With r2SCAN, we obtain for rock-salt YO a shear modulus μ of 90 GPa and a Young modulus of 226 GPa.
Calculations on Li7BiS2 [I4/mmm] with r2SCAN+rVV10 yield a shear modulus μ of 31 GPa and a Young modulus of 73 GPa.
Calculations on NiTi4O10 [I4_1/a] with r2SCAN yield a shear modulus μ of 68 GPa and a Young modulus of 182 GPa.
With r2SCAN+rVV10, we obtain for Nb3AsS3 [P6_3/m] a shear modulus μ of 57 GPa and a Young modulus of 144 GPa.
With r2SCAN, we obtain for Mg3ZnO4 [I4/mmm] a shear modulus μ of 118 GPa and a Young modulus of 288 GPa.
Calculations on Co2TiSi [P6_3/mmc] with r2SCAN yield a shear modulus μ of 105 GPa and a Young modulus of 264 GPa.
Calculations on TaGe2 [P6222] with PBEsol yield a shear modulus μ of 116 GPa and a Young modulus of 283 GPa.
Calculations on MnIn4ON4 [Cmc2_1] with r2SCAN+rVV10 yield a shear modulus μ of 47 GPa and a Young modulus of 126 GPa.
With r2SCAN, we obtain for Mg4Ti6O4N5 [Cmmm] a shear modulus μ of 149 GPa and a Young modulus of 363 GPa.
Calculations on BaPbF6 [R-3] with r2SCAN yield a shear modulus μ of 24 GPa and a Young modulus of 60 GPa.
With r2SCAN, we obtain for Ti2FeCo5 [P4/mmm] a shear modulus μ of 82 GPa and a Young modulus of 213 GPa.
With r2SCAN, we obtain for Zr2CN [R-3m] a shear modulus μ of 180 GPa and a Young modulus of 435 GPa.